First-principles data

r2SCAN predicts that an O atom (of a hydroxyl; neighbours Ga at 1.98 Å (which has 4 O), Zn at 2.04 Å (4 O), Zn at 2.05 Å (4 O); H at 0.974 Å; 0.97 Å from the defect) at an O vacancy holding two H (charge +2; as one H on metal and a hydroxyl; the missing O was bonded to 3 Ga; nearest metals Ga at 1.6 Å, Ga at 2.0 Å, Ga at 2.3 Å, Zn at 3.1 Å and Ga at 3.2 Å) in amorphous Ga-Zn oxide (Ga:Zn = 2:1) (remark: not checked against measurements; a learned potential made the glass; without the cell's charged background, about 0.2 eV higher per unit of positive charge; with the core hole its sign may differ) has an initial-state oxygen 1s core-electron binding energy minus its mean value in the film without defects of 1.43 eV and a ΔEB(O 1s, initial state) with respect to the same site in the defect-free cell of 2.04 eV.